Simulation summary

Al1 N2 Sc1 in P3m1, 3 GPa; HSE06; calculated lowest direct band-gap energy E_dir: 4.492 eV
SiGeP2O in P21; HSE06@PBE; calculated lowest direct band-gap energy E_dir: 2.276 eV
RbMnBi in P4/nmm; LDA; calculated lowest direct band-gap energy E_dir: 0.381 eV
Al1 H3 Se3 in P2₁2₁2₁; PBE; calculated lowest direct band-gap energy E_dir: 1.694 eV
O7 Si1 Ti1 Y2 in Cm; r2SCAN+rVV10; calculated lowest direct band-gap energy E_dir: 4.969 eV
magnesia in Fm3̄m, (111)-plane biaxial strain: +0.8%; HSE06@PBE; calculated lowest direct band-gap energy E_dir: 6.058 eV; vs expt.: unstrained MgO (rocksalt, Fm-3m): band gap = 7.5 eV (approximate value)
Hf1 O4 Zr1 in P4̄m2, (001)-plane biaxial strain: +2%; GW (G₀W₀@PBE); calculated lowest direct band-gap energy E_dir: 5.518 eV
SnGeTe2 in Cm; HSE06; calculated lowest direct band-gap energy E_dir: 0.518 eV